First-principles data

1. CuBeInS3 (P21): the RPA on the volume (on PBEsol's orbitals) equilibrium volume V0 within the random phase approximation (RPA) 18.47 Å³/atom
2. cubic Cs3Sb: the RPA on the volume (on PBEsol's orbitals) equilibrium volume V0 within the random phase approximation (RPA) 46.76 Å³/atom